CaLaCoCuGe2N2 (#25) by r²SCAN -> ΔHf -0.71 eV atom⁻¹
rock-salt ZrO (Fm-3m) by r²SCAN -> ΔHf -2.45 eV atom⁻¹